DFT results

TlGaSSe, sheet by HSE06 hybrid DFT (remark: doubtful) => electron affinity 5.11 eV
Sn3BiSb5Te12, sheet by r2SCAN meta-GGA => electron affinity 4.20 eV
CdSSeSn, freestanding sheet, biaxial strain ε∥ = +0.8% by HSE06 hybrid DFT (remark: doubtful) => electron affinity 3.38 eV
S2Ti, freestanding sheet by r2SCAN meta-GGA => electron affinity 5.77 eV
Cr2I2ClBr3, sheet, +0.5% biaxial strain in its plane by SCAN (remark: doubtful) => electron affinity 4.79 eV
GeSe, freestanding sheet, cell parameters taken from GeS by GGA-PBE => electron affinity 3.67 eV
PtS2Se2Ti, freestanding sheet by HSE06 hybrid DFT => electron affinity 4.87 eV
Mo2SSe3, freestanding sheet by PBE0@PBE (remark: doubtful) => electron affinity 3.49 eV